- In2CrS4 in Imma: DFT-r2SCAN (remark: the magnetic order is undecided) magnetic moment 0.00 μ_B/atom
- frankdicksonite (BaF₂): r2SCAN+U magnetic moment 0.00 μ_B/atom